Simulation summary

When [Hf(OH)6]²⁻(aq) + C4H6O6(aq) ⇌ [Hf(C4H3O6)(OH)3(H2O)]²⁻(aq) + 2 H2O (ligand, in any protonation state: L-tartrate) is calculated with r2SCAN-D4/SMD//B3LYP-D4 with no outer waters (remark: not checked against measurements, and ωB97M-V/SMD's mean absolute error on binding constants is 8.1 log units), the log K at 25 °C is 23.8.
We ran B3LYP-D4/C-PCM on the third intermediate in the aqueous cleavage of the Si-N bond of SiF3-N(SiH3)2 (a cluster model of silicon nitride) by HF with HCl (3 further explicit waters, etchant at 1 mol/L, its parts already together, associative path; at this point: adduct) and found that its Si–N distance to the leaving group is 2.002 Å, its silicon–oxygen distance in the new bond is 1.881 Å and its new bond–leaving group bond angle is 89 deg.
We ran r2SCAN+rVV10 on Sn-doped BaTiO3 perovskite (3 Sn replacing Ti per 8 f.u.) (one quasi-random cell, stress-free, space group Cm, pseudocubic axes a ≤ b ≤ c) (remark: not checked against measurements) and found that its lattice parameter a is 4.031 Å, its cell length b is 4.062 Å, its c-axis length is 4.062 Å, its cell volume per formula unit is 66.50 Å³, its average cation–anion–cation bond angle between linked octahedra is 175.0 deg and its largest absolute difference between a cell angle and 90° is 0.2 deg.
We ran r2SCAN+rVV10 on the reaction HBpin → C6H12BO2* + H* (by C-H scission; HBpin = pinacolborane) on clean Ru(0001) (1.01 nm² cell) (remark: this method missed its lab check on barriers; other bonds change too) and found that its apparent activation energy relative to the separated reactants is -1.44 eV and its greatest barrier out of a local minimum on the reaction path is 0.59 eV.
When AlClI2 on the Al/Ir-terminated (110) surface of IrAl is calculated with detailed balance with unit sticking on r2SCAN+rVV10//rev-vdW-DF2 (remark: the same calculation in rev-vdW-DF2 missed its lab check on binding energies), the log10(k_des/s⁻¹) at 200 °C is -19.7, the log10(k_des/s⁻¹) at 300 °C is -13.3 and the log10(k_des/s⁻¹) at 400 °C is -8.8.
We ran r2SCAN meta-GGA on B on Ge's site next to interstitial H in diamond-cubic Ge (space group Fd-3m) (at the measured lattice, charge 0) and found that its average Bader charge of 3 Ge atoms 2.4 Å from the defect center (lower-valued of 2 types at that distance) is 0.12 e, its Bader charge of one Ge atom 2.4 Å from the defect center (higher value of the 2 types at that distance) is 0.20 e, its q_Bader(Ge) averaged over 3 atoms 3.8 Å from the defect center is -0.01 e, its q_Bader(Ge) averaged over 4 atoms 3.9 Å from the defect center is -0.01 e and its q_Bader(Ge) averaged over 3 atoms 4.3 Å from the defect center is -0.01 e.
When [Sc(NH3)(H2O)7]³⁺(aq) (square antiprismatic, singlet) is calculated with B3LYP-D4/C-PCM with no outer waters, the Sc–NH3 bond length is 2.282 Å, the shortest Sc–OH2 bond length is 2.218 Å and the longest Sc–water bond distance is 2.280 Å.
When SiF4 adsorbed on hydroxylated α-Al2O3(0001), with 15.3 bridging OH per nm² (coverage 0.73 per nm², intact) is calculated with rev-vdW-DF2//r2SCAN+rVV10 (remark: not checked against measurements; a bond of the surface opens), the binding energy to the surface (negative if bound) is -0.63 eV.